crystal & symmetry & system & functional & result \\
\hline
LiTiCu4 & F-43m & - & PET-OMAD-S (machine-learned potential) & lowest optical phonon at the zone centre (negative if imaginary) 82.30 cm⁻¹ \\
Bi2SiO5 & Cmc21 & biaxial ε∥ = -0.5%, (100) plane & DFT (PBEsol) & volume 14 Å³ per atom \\